DFT results

Zn_Al at the Σ5 (310)[001] STGB of CsCl-type NiAl, substituting for Al 1.3 Å from the boundary plane, one solute atom per 0.78 nm² / r²SCAN (remark: not checked against measurements) / solute segregation energy, referenced to a substitutional site in bulk NiAl (negative values favour segregation) -0.33 eV